DFT results

Formula & Space group & Case & Method & Remark & Result \\
\hline
Mn₂Pd₇Au₃ & Fmmm, orthorhombic & neutral missing gold atom (v_Au), 4b lattice site, (x, y, z) = (0, 0, 0.5), Au-rich chemical potential limit & r²SCAN & - & unrelaxed E_form 1.61 eV; ΔM_tot 0.0 μ_B \\
YbSiTe₃ & R-3, rhombohedral & - & r2SCAN+rVV10 & - & size of the spin moment per ytterbium atom with spin-orbit interaction included 0.46 μ_B \\
GaVO₄ & C2/m, monoclinic & substitutional silicon impurity at the gallium site (Si_Ga), growth conditions giving the lowest defect formation energy & r2SCAN with HSE06 band edges & further charges may be stable & E_form (EF at midgap) 0.05 eV \\
NdMnGeH & P4/nmm & (001) surface, ending in half a plane of H over Nd & r²SCAN & - & azimuthally averaged tensile surface stress 1.2 N/m \\
RbCdCl₃ & Pnma, orthorhombic & substitutional oxygen impurity at the chlorine site (O_Cl), Wyckoff position 4c at (0.47, 0.25, 0.1), growth conditions giving the defect its lowest formation energy & r2SCAN+rVV10 with HSE06 band edges & - & E_f(q = +1, EF = E_VBM) 0.60 eV; E_f(q = 0, EF = E_VBM) 1.74 eV; E_f(q = -1, EF = E_VBM) 3.88 eV \\
(100) tetragonal Ru₂Ge₃ surface & - & top layer Ge, then Ge and 2 Ru, from the bulk band edges & HSE06 & - & electron affinity 3.82 eV \\
(01-18) CdInSbTe surface & R3m, rhombohedral & top layer CdInSbTe, then CdInSbTe, from the bulk band edges & r2SCAN+rVV10 & - & electron affinity 4.42 eV \\
CdSnSCl₂ & Cmcm, orthorhombic & - & r2SCAN+rVV10 & - & calculated SOC-corrected minimum direct gap 2.88 eV \\